Computed values

r2SCAN gives a neutral vacant In site (Va$_\text{In}$) (next to 4 P) in In$_{6}$P$_{5}$As (C222) (24 atoms per supercell, pure elements as reference) a defect formation energy of 4.70 eV. r2SCAN predicts that a neutral Sc-on-Cu antisite in ScCu2GaO4 (P-3m1) (32-atom cell, from the pure elements) has a defect formation energy of -1.20 eV. r2SCAN+rVV10 predicts that a neutral Zr-on-Hf antisite in HfZrO4 (I41/a) (24-atom cell, from the pure elements) has a defect formation energy of 0.10 eV. vdW-DF-cx predicts that neutral Pd on the Sn site (Pd$_\text{Sn}$) in La$_{2}$Pd$_{2}$ZnSn (Pc) (24 atoms per supercell, pure elements as reference) (remark: doubtful: it includes the strain energy of another functional's geometry) has a defect formation energy of 0.05 eV. PBEsol gives a neutral vacant Hf site (Va$_\text{Hf}$) in ordered Hf$_{0.5}$Zr$_{0.5}$N (P$\bar{6}$m2) (biaxially strained by -1.2% in the (0001) plane, supercell of 36 atoms, pure-element chemical potentials) a defect formation energy of 4.31 eV. r2SCAN+D3(BJ)-ATM predicts that a neutral vacant Ca site (Va$_\text{Ca}$) in fluorite calcium difluoride (supercell size: 24 atoms, chemical potential limit: Ca-rich) has a defect formation energy of 15.39 eV. PBE gives neutral Si on the Ge site (Si$_\text{Ge}$) in Si$_{3}$GeSn$_{2}$ (P3m1) (24 atoms per supercell, pure elements as reference) a defect formation energy of 0.08 eV. r2SCAN gives neutral Ga on the Al site (Ga$_\text{Al}$) in ordered Al$_{0.5}$Ga$_{0.5}$P (P$\bar{4}$m2) (32 atoms per supercell, pure elements as reference) (remark: doubtful: it includes the strain energy of another functional's geometry) a defect formation energy of 0.49 eV. LDA gives neutral interstitial Al (Al$_\text{i}$) in TiNbAlC (P$\bar{3}$m1) (32 atoms per supercell, pure elements as reference) a defect formation energy of 1.76 eV. MACE-MPA-0 (machine-learned potential) gives a neutral vacant Sb site (Va$_\text{Sb}$) in tetragonal double perovskite Sr$_{2}$GaSbO$_{6}$ (40 atoms per supercell, pure elements as reference) a defect formation energy of 10.51 eV. LDA predicts that a neutral vacant In site (Va$_\text{In}$) (site 1 of 4) in In$_{4}$Ga$_{2}$P$_{3}$As$_{3}$ (P1) (24 atoms per supercell, pure elements as reference) (remark: doubtful: it includes the strain energy of another functional's geometry) has a defect formation energy of 3.81 eV. PET-MAD-S 1.6 (machine-learned potential) predicts that a neutral vacant Mo site (Va$_\text{Mo}$) (next to 6 N) in NbMo$_{2}$CN$_{2}$ (P3m1) (24 atoms per supercell, pure elements as reference) has a defect formation energy of 0.76 eV. r2SCAN+SOC gives a neutral vacant W site (Va$_\text{W}$) in hexagonal tungsten mononitride (P$\bar{6}$m2) (supercell size: 36 atoms, chemical potential limit: W-rich) (remark: doubtful: it includes the strain energy of another functional's geometry) a defect formation energy of -3.20 eV. r2SCAN gives neutral H at an interstitial site (H$_\text{i}$) in rutile titania (P4$_{2}$/mnm) (supercell size: 24 atoms, chemical potential limit: Ti-rich) a defect formation energy of 0.49 eV. PBEsol predicts that neutral Ga on the Al site (Ga$_\text{Al}$) (site 1 of 2) in InGa$_{4}$Al$_{2}$Sb$_{7}$ (Cm) (42 atoms per supercell, pure elements as reference) (remark: doubtful) has a defect formation energy of -0.01 eV. r2SCAN gives neutral H at an interstitial site (H$_\text{i}$) in Li$_{2}$TaNbO$_{6}$ (R3) (40 atoms per supercell, pure elements as reference) (remark: doubtful: it includes the strain energy of another functional's geometry) a defect formation energy of 1.44 eV.